{"formula": "ZnFeLa2C", "sg": "#123", "case": "Ga at the Zn position, 1 out of 6", "xc": "vdW-DF2", "remark": "doubtful: it includes the strain energy of another functional's geometry", "substitution energy E_sub [eV]": -0.28}
{"formula": "AgMgSb", "sg": "#120", "case": "Ge at the Sb position, 1 out of 8", "xc": "PET-OMAD-S (machine-learned potential)", "substitution energy E_sub [eV]": 0.39}
{"formula": "AuInTe2", "sg": "P21", "case": "Sb substituting for Te (4-fold site), 1 in 16", "xc": "DFT-PBEsol", "substitution energy E_sub [eV]": 0.55}
{"formula": "t-VLaO4", "case": "Cu at the vanadium position, 1 out of 6", "xc": "r2SCAN+D3(BJ)", "substitution energy E_sub [eV]": 11.63}
{"formula": "RuYKH6", "sg": "#216", "case": "Sr at the K position, 1 out of 8", "xc": "DFT (LDA)", "remark": "doubtful: it includes the strain energy of another functional's geometry", "substitution energy E_sub [eV]": -1.34}
{"formula": "Hf3AlCN", "sg": "P-3m1", "case": "Si substituting for C, 1 in 8", "xc": "DFT-PBEsol", "substitution energy E_sub [eV]": 3.55}
{"formula": "Ag3PSe4", "sg": "#31", "case": "Sb at the Ag position (site 1 of 2), 1 out of 12", "xc": "DFT-HSE06", "substitution energy E_sub [eV]": 0.89}
{"formula": "RuTa2Si2", "sg": "#12", "case": "Cu at the Ru position, 1 out of 6", "xc": "MS-PBEl", "remark": "doubtful: it includes the strain energy of another functional's geometry", "substitution energy E_sub [eV]": 2.40}
{"formula": "ZnCd3SSe3", "sg": "#6", "case": "In at the Cd position (site 1 of 3), 1 out of 12", "xc": "DFT-r2SCAN", "substitution energy E_sub [eV]": 1.04}
{"formula": "Sn2Te2Se", "case": "S at the Se position in a sheet, 1 out of 7", "xc": "DFT-HSE06", "substitution energy E_sub [eV]": 0.16}
{"formula": "SrCu2O3", "sg": "Cmmm", "case": "Hf substituting for Cu, 1 in 12", "xc": "DFT-r2SCAN", "remark": "doubtful: two programs disagree under PBEsol", "substitution energy E_sub [eV]": -6.19}
{"formula": "ordered Rb0.8K0.2F", "sg": "#87", "case": "Sr at the Rb position, 1 out of 12", "xc": "DFT-r2SCAN", "substitution energy E_sub [eV]": 0.20}
{"formula": "NiCo2Fe", "sg": "#123", "case": "Ga at the Fe position, 1 out of 8", "xc": "DFT-PBEsol", "substitution energy E_sub [eV]": -0.56}
{"formula": "CoSn2", "sg": "I4/mcm", "case": "Pd substituting for Co, 1 in 8", "xc": "SOGGA11", "remark": "doubtful: it includes the strain energy of another functional's geometry", "substitution energy E_sub [eV]": -0.77}
{"formula": "TlBa2KI6", "sg": "#146", "case": "Na at the Ba position (site 1 of 2), 1 out of 8", "xc": "MACE-MPA-0 (machine-learned potential)", "substitution energy E_sub [eV]": 2.48}
{"formula": "ZnPdHf2Ge2", "sg": "#26", "case": "Al at the Zn position, 1 out of 4", "xc": "DFT-PBEsol", "substitution energy E_sub [eV]": -0.27}
{"formula": "Ti2CoAl", "sg": "Cm", "case": "V substituting for Ti (3-fold site), 1 in 18", "xc": "MS-PBEl", "remark": "doubtful: it includes the strain energy of another functional's geometry", "substitution energy E_sub [eV]": 0.10}
{"formula": "Bi2Na", "sg": "#227", "case": "Sn at the Bi position, 1 out of 16", "xc": "DFT-PBEsol", "remark": "doubtful", "substitution energy E_sub [eV]": 0.27}
{"formula": "Zr3Hf2Sb3", "sg": "#193", "case": "Nb at the Hf position, 1 out of 8", "xc": "DFT-HSE06", "substitution energy E_sub [eV]": 0.14}
{"formula": "wurtz-stannite CdAg2SiS4", "case": "Sb at the Si position, 1 out of 4", "xc": "r2SCAN+rVV10", "substitution energy E_sub [eV]": 2.68}
{"formula": "stannite CdCu2SiTe4", "sg": "#121", "case": "Ge at the Cd position, 1 out of 4", "xc": "DFT-PBEsol", "substitution energy E_sub [eV]": 1.37}
{"formula": "Sn3CuAu4", "sg": "#187", "case": "Cd at the Cu position, 1 out of 4", "xc": "optPBE-vdW", "remark": "doubtful: it includes the strain energy of another functional's geometry", "substitution energy E_sub [eV]": -0.82}
{"formula": "TaMoSi", "sg": "P-62m", "case": "As substituting for Si (6-fold site), 1 in 9", "xc": "r2SCAN+SOC", "remark": "doubtful: it includes the strain energy of another functional's geometry", "substitution energy E_sub [eV]": 0.70}
{"formula": "Heusler SnPd2Sc", "case": "W at the Sc position, 1 out of 8", "xc": "r2SCAN+SOC", "substitution energy E_sub [eV]": 4.12}